Calculated properties

Calculations on the reaction MoO2Br2(g) + 4 BH3(g) → Mo(s) + 2 BH2Br(g) + 2 BH2OH(g) + H2(g) with ωB97M-V with measured sublimation enthalpies (remark: this method missed its lab check) yield a reaction enthalpy at 298 K of -5.44 eV.

With ωB97M(2) with measured sublimation enthalpies and rev-vdW-DF2's formation energy of the solid, we obtain for the reaction Ru(acac)3(g) + Al(CH3)3(g) → RuAl(s) + Hacac(g) + 3/2 CH3CCC(CH3)O(g) + CH3CHO(g) + 3/2 CO(g) + 1/2 H2(g) + 2 CH4(g) (Hacac: acetylacetone (enol), acac: acetylacetonate) (remark: the same calculation in ωB97M-V missed its lab check) a reaction enthalpy at 298 K of 2.09 eV.

With ωB97M(2) with measured sublimation enthalpies and rev-vdW-DF2's formation energy of the solid, we obtain for the reaction 3 Rh(acac)3(g) + 4/3 Si3H8(g) → Rh3Si4(s) + 9 CH3CCH(g) + 63/8 CH2CO(g) + 9/4 CO2(g) + 16/3 H2(g) + 45/8 H2O(g) (acac: acetylacetonate) (remark: the same calculation in ωB97M-V missed its lab check) a reaction enthalpy at 298 K of 18.49 eV.

Calculations on the reaction 31 Ni(tmeda)Cl2(g) + 6 Si2Cl6(g) + 49 H2(g) → Ni31Si12(s) + 31 tmeda(g) + 98 HCl(g) (tmeda: tetramethylethylenediamine) with ωB97M-V with measured sublimation enthalpies and rev-vdW-DF2's formation energy of the solid (remark: this method missed its lab check) yield a reaction enthalpy at 298 K of 41.13 eV.

Calculations on the reaction Sc(MeCp)3(g) + 3/2 [AlCl3]2(g) + 3 H2(g) → Al3Sc(s) + 3 cyclo[C(CH2)CHCHCHCH](g) + 9 HCl(g) with ωB97M(2) with measured sublimation enthalpies and rev-vdW-DF2's formation energy of the solid (remark: the same calculation in ωB97M-V missed its lab check) yield a reaction enthalpy at 298 K of 16.77 eV.

With CCSD(T) with measured sublimation enthalpies and rev-vdW-DF2's formation energy of the solid, we obtain for the reaction TaCl5(g) + 9/2 SiH4(g) → TaSi2(s) + 5/2 SiCl2(g) + 9 H2(g) a reaction enthalpy at 298 K of 1.40 eV.

Calculations on the reaction NiCp(NO)(g) + 4 SiH3Cl(g) → NiSi2(s) + 2 SiCl2(g) + 2 C2H2(g) + CO(g) + 5 H2(g) + NH3(g) with ωB97M(2) with measured sublimation enthalpies and rev-vdW-DF2's formation energy of the solid (remark: the same calculation in ωB97M-V missed its lab check) yield a reaction enthalpy at 298 K of 3.64 eV.

Calculations on the reaction TaI5(g) + 7/3 [AlI3]2(g) + 7 H2(g) → Al3Ta(s) + 5/3 AlI3(g) + 14 HI(g) with ωB97M(2) with measured sublimation enthalpies and rev-vdW-DF2's formation energy of the solid (remark: the same calculation in ωB97M-V missed its lab check) yield a reaction enthalpy at 298 K of 13.18 eV.